r²SCAN on HSE06 geometries run on HfO₂ (No. 29), defect pair of fluorine incorporated on the oxygen sublattice and fluorine incorporated on the oxygen sublattice, charge -1, spin 1/2, on the O site with 3 Hf at a mean 2.10 Å and the O site with 4 Hf at a mean 2.18 Å, about C1 symmetry, nucleus: Hf with 7 O at 2.03 to 2.27 Å, 5.87 Å from the atom with the most spin (remark: hardly checked against measurements for such a metal; this charge is never the stable one; the electron may be partly the host's own; the orbital term is left out, and may be large; the isotropic part lacks core polarization) finished: isotropic ¹⁷⁷Hf hyperfine coupling a = 8.93 MHz, axial ¹⁷⁷Hf hyperfine coupling b (A∥ = a + 2b) = 0.30 MHz
PBEsol on HSE06 geometries run on ordered Hf₀.₅Zr₀.₅O₂ (No. 7), defect pair of carbon incorporated on the oxygen sublattice and tungsten incorporated on the hafnium sublattice, polar orthorhombic phase, Hf and Zr in alternate (001) planes, charge -1, spin 1/2, on the O site with 1 Hf and 2 Zr at a mean 2.11 Å, about C1 symmetry, nucleus: Hf with 7 O at 2.03 to 2.28 Å, 3.75 Å from the atom with the most spin (remark: hardly checked against measurements for such a metal; the isotropic part lacks core polarization) finished: isotropic ¹⁷⁷Hf hyperfine coupling a = 1.67 MHz, axial ¹⁷⁷Hf hyperfine coupling b (A∥ = a + 2b) = 0.45 MHz
PBEsol on HSE06 geometries run on HfSiO₄ (No. 141), defect pair of aluminum incorporated on the silicon sublattice and fluorine incorporated on the oxygen sublattice, charge +1, spin 1/2, about C1 symmetry, nucleus: Hf with 8 O at 2.05 to 2.29 Å, 2.2 Å from the atom with the most spin (remark: the isotropic part lacks core polarization) finished: isotropic ¹⁷⁷Hf hyperfine coupling a = -9.02 MHz, axial ¹⁷⁷Hf hyperfine coupling b (A∥ = a + 2b) = -0.36 MHz
HSE06 hybrid DFT run on alpha-quartz GeO₂, defect pair of fluorine incorporated on the oxygen sublattice and hafnium incorporated on the germanium sublattice, charge 0, spin 1/2, about C1 symmetry, nucleus: Hf with 3 O at 1.90 to 1.93 Å and 1 F at 1.97 Å, part of the defect, 3.17 Å from the atom with the most spin (remark: this charge is never the stable one; the isotropic part lacks core polarization) finished: isotropic ¹⁷⁷Hf hyperfine coupling a = 44.8 MHz, axial ¹⁷⁷Hf hyperfine coupling b (A∥ = a + 2b) = 4.95 MHz
PBEsol on HSE06 geometries run on wurtzite AlN (P63mc), Hf on Al's site next to Zn on Al's site, charge -1, spin 1/2, about Cs symmetry, nucleus: Hf with 5 N at 2.04 to 2.90 Å, part of the defect and with the most spin (remark: hardly checked against measurements for such a metal; the orbital term is left out, and may be large; the isotropic part lacks core polarization) finished: isotropic ¹⁷⁷Hf hyperfine coupling a = 94.3 MHz, axial ¹⁷⁷Hf hyperfine coupling b (A∥ = a + 2b) = 19.2 MHz